First-principles data

We ran HSE06 on a (100) slab of Ca2MgRh2 (P4/mbm, #127) (13.9 Å thin film) and found that its calculated electronic band gap is 0.00 eV.
When K3F2Br (Immm) is calculated with HSE12, the calculated E_g^dir is 6.226 eV.
We ran PBEsol+DMFT on FePd5Cu6 (Immm, #71) and found that its maximum dynamically screened moment of a d shell in the paramagnetic state is 2.776 Bohr magnetons and its largest instantaneous d-shell magnetic moment is 2.878 Bohr magnetons.
When a (001) slab of BaMgO2 (Pnma, #62) (6.0 Å thin film) is calculated with HISS+SOC (remark: doubtful: it includes the strain energy of another functional's geometry), the surface energy γ is 0.87 J/m².
We ran AM05 on a (110) thin film of MnAu2Zn (thickness ≈ 9 Å, Ag substituted for the outermost Au) and found that its density of states within about 0.2 eV of the Fermi energy is 0.470 states/eV per atom and its maximum site-projected spin moment is 4.115 Bohr magnetons.
We ran HISS on the (11-20) surface of MgTiN2 (R-3m) (7.5 Å film) and found that its calculated E_g^dir is 2.120 eV.
We ran PBEsol on a (100) slab of Au5Cu4Ga2 (C2/m, #12) (8.6 Å thin film) and found that its ⟨d_NN⟩ is 2.576 Å, its extent of the slab's atomic coordinates along the surface normal is 7.938 Å and its minimum nearest-neighbour distance is 2.472 Å.
When a neutral Sc vacancy (next to 1 S and 5 Se) in Sc4SSe5 (C2/m) (30-atom cell) is calculated with r2SCAN+rVV10+SOC, the density of states within about 0.4 eV of the Fermi energy is 0.159 states/eV per atom.
When a Zr dopant on a Ca site in CaYSe2 (P4/mmm, #123) (substituted fraction x = 1/8) is calculated with PBEsol, the substitution energy E_sub is 1.92 eV.
When a neutral Nb interstitial in BaNb5O8 (P4/m, #83) (28-atom simulation cell) is calculated with HSE12s, the density of states within about 0.4 eV of the Fermi energy is 0.153 states/eV per atom.
We ran r2SCAN on Ca2Ta2NiPd11 (I4/mmm, #139) and found that its volume per atom is 15.9 Å^3/atom.
We ran LDA on an As dopant on a Se site in Cs2CaSe2 (C2/c, #15) (substituted fraction x = 1/12) (remark: doubtful) and found that its calculated largest spacing between adjacent energy levels near the Fermi level is 1.310 eV.
We ran PBEsol on SrV2O6 (C2/m) and found that its calculated largest spacing between adjacent energy levels near the Fermi level is 2.407 eV and its calculated E_LUMO − E_HOMO is 2.407 eV.
When Ni5CuAl4 (P4/mmm) is calculated with PBEsol, the bulk modulus K is 178 GPa.
When IrAl3 (P42/mnm, #136) is calculated with MACE-MPA-0 (machine-learned potential), the heat of formation is -0.56 eV/atom.
We ran r2SCAN+SOC on a S dopant on a P site in Pd5CdP (P4/mmm, #123) (substituted fraction x = 1/4) and found that its density of states within about 0.4 eV of the Fermi energy is 0.339 states/eV per atom.
We ran r2SCAN on neutral interstitial F in B4P3Sb (Amm2, #38) (vs. pure elements, 64 atoms/cell) and found that its formation enthalpy is 0.75 eV.
We ran PBEsol on IrCo4Ni3 (P3m1, #156) and found that its second-order elastic constant C13 is 137.2 GPa, its second-order elastic constant C33 is 439.4 GPa, its second-order elastic constant C44 is 98.43 GPa, its maximum site-projected spin moment is 1.713 Bohr magnetons, its Poisson's ratio (Hill) is 0.296 and its polycrystalline longitudinal sound velocity is 5.973 km s⁻¹.
When the (101) surface of Sc2O (I41/amd) (11.9 Å film) is calculated with r2SCAN+D3(BJ)-ATM, the density of states within about 0.2 eV of the Fermi energy is 0.815 states/eV per atom.
When a P dopant on an O site (site 2 of 4) in monazite-type LaVO4 (substituted fraction x = 1/16) is calculated with PBEsol, the net magnetic moment of the simulation cell (spin only) is 1 Bohr magnetons and the maximum site-projected spin moment is 0.303 Bohr magnetons.
We ran r2SCAN on Ag substituting for Ca in Ca2Nb2O7 (Fd-3m) (1 in 8) and found that its calculated largest spacing between adjacent energy levels near the Fermi level is 1.364 eV and its calculated E_LUMO − E_HOMO is 0.550 eV. In experiments on undoped Ca2Nb2O7 (phase not stated), the band gap is 4.3 eV (powder).
We ran WC on a (110) slab of Y5Ru4Ga (P4/mmm, #123) (9.6 Å thin film) (remark: doubtful: it includes the strain energy of another functional's geometry) and found that its surface energy γ is 1.67 J/m².
When the (10-11) surface of HfFe6Sn6 (P6/mmm) (4.1 Å film) is calculated with r2SCAN (remark: not the ground state), the density of states within about 0.2 eV of the Fermi energy is 0.389 states/eV per atom, the spin polarization near E_F is -5.10 % and the maximum site-projected spin moment is 2.994 Bohr magnetons.
We ran PBEsol on a Co dopant on a Zn site in zinc-blende ZnS (F-43m, #216) (12.5% Co-doped) and found that its net magnetic moment of the simulation cell (spin only) is 3 Bohr magnetons and its maximum site-projected spin moment is 2.136 Bohr magnetons.